First-principles data

tetragonal NaLaHf2O6 (space group I-42m, #121), +2% biaxial strain in the (110) plane, other dimensions held by r²SCAN → mean distance to the nearest neighbour 2.184 Å, shortest distance from O to its first shell of neighbours 2.068 Å, longest distance from O to its first shell of neighbours 2.110 Å
Pb3Si3N8 (space group R3) by GGA-PBEsol → mean distance to the nearest neighbour 1.839 Å, lattice constant a 9.817 Å, lattice constant c 6.441 Å